{"compound": "cadmium cyanamide (CdCN2)", "space_group": "R-3m", "system": "vanadium substitutional on cadmium, x_V = 6.25%", "method": "PBEsol+DMFT", "max. long-lived d moment (PM state) [Bohr magnetons]": 2.965, "max. instantaneous d moment [Bohr magnetons]": 3.065}
{"compound": "tantalum niobium carbide TaNbC", "space_group": "P3m1", "system": "(11-20) surface plane, thickness t = 7.8 Å", "method": "HSE06", "WF [eV]": 3.3}
{"compound": "Mn-Fe-Ni compound MnFe2Ni2", "space_group": "R-3m", "system": "(0001) surface plane, thickness t = 8.0 Å", "method": "r²SCAN", "average nearest-neighbor distance ⟨dNN⟩ [Å]": 2.372, "film thickness measured between the outermost atomic centers [Å]": 6.765, "minimum distance between any two atoms [Å]": 2.230}
{"compound": "Ca-Au-Bi compound CaAuBi", "space_group": "Cmc2_1", "method": "r²SCAN", "lattice parameter a [Å]": 4.806, "length of lattice vector b [Å]": 8.324, "length of lattice vector c [Å]": 7.854}
{"compound": "Ti-Co-Al compound Ti3CoAl8", "space_group": "P2/m", "system": "neutral aluminum vacancy (site 4 of 5), 24 atoms per supercell", "method": "HSE06", "D(E) averaged from about 0.4 eV below to about 0.4 eV above EF [states/eV per atom]": 0.411}
{"compound": "Ga5N2As3", "space_group": "C2", "system": "neutral gallium vacancy (site 1 of 3), 30 atoms per supercell", "method": "PBEsol", "D(E) averaged from about 0.4 eV below to about 0.4 eV above EF [states/eV per atom]": 0.185}
{"compound": "Ag7InSn2", "space_group": "C2/m", "method": "PBEsol", "mean atomic volume [Å3/atom]": 19}
{"compound": "ytterbium manganese germanide YbMn2Ge2", "space_group": "I4/mmm", "system": "(100) surface plane, thickness t = 5.8 Å", "method": "PBEsol+SOC", "remark": "4f levels left out", "calculated energy gap [eV]": 0.0}
{"compound": "lanthanum platinum arsenide La2PtAs", "space_group": "Cmcm", "system": "(001) surface plane, thickness t = 8.7 Å", "method": "WC", "remark": "doubtful: it includes the strain energy of another functional's geometry", "surface formation energy [J/m^2]": 1.3}
{"compound": "Ga3VO7", "space_group": "R3m", "method": "TPSS", "calculated widest gap in the density of states around EF [eV]": 3.412, "calculated E_gap (HOMO-LUMO) [eV]": 3.412}
{"compound": "Y-Cu-Zn compound YCu4Zn2", "space_group": "I4/mmm", "system": "(100) surface plane, thickness t = 12.7 Å", "method": "r²SCAN", "D(E) averaged from about 0.2 eV below to about 0.2 eV above EF [states/eV per atom]": 0.375}
{"compound": "ordered Zn0.125Cd0.125Hg0.75S0.5Te0.25Se0.25", "space_group": "Cm", "method": "PET-OMAD-S (machine-learned potential)", "ΔHf [eV per atom]": -0.3}